Simulation summary

Formula, Space group, Case, Functional, Electronic DOS in a window of about ±0.2 eV centered on the Fermi energy [states/eV per atom], Total energy per atom referenced to zero strain [meV atom⁻¹], Mean biaxial stress (tension positive) [GPa]
Pt2Se3, R-3m, -3% biaxial strain in the (0001) plane, r²SCAN+D3(BJ), 0.225, 22.18, -5.746